compound & case & theory & remark & result \\
\hline
rutile MgF₂ & Ruᵢ, growth conditions chosen to minimise the dopant's formation energy, Ru chemical potential 0 eV referenced to the element & r2SCAN with HSE06 band edges & a lower state may be missing; an unsure finite-size correction; not checked against measurements & formation energy at the VBM for charge state +4 -6.82 eV; formation energy at the VBM for charge state +3 -5.96 eV; formation energy at the VBM for charge state +2 -3.06 eV; formation energy at the VBM for charge state -3 36.22 eV; defect formation energy at mid-gap 6.41 eV \\
dissociative loss of F from Al(N(CH₃)₂)3F* to Al(N(CH₃)₂)3* + F* on Al-terminated ZrAl₃(110) of D0₂₃ type & - & harmonic transition-state theory on optB88-vdW//rev-vdW-DF2 & the same calculation in rev-vdW-DF2 missed its lab check on barriers & base-10 logarithm of the forward reaction rate constant in s⁻¹ at 200 °C 8.5; base-10 logarithm of the forward reaction rate constant in s⁻¹ at 300 °C 9.4; base-10 logarithm of the forward reaction rate constant in s⁻¹ at 400 °C 10.1; log10 of the reverse reaction rate per site in s⁻¹ at unit coverages and 300 °C 6.8 \\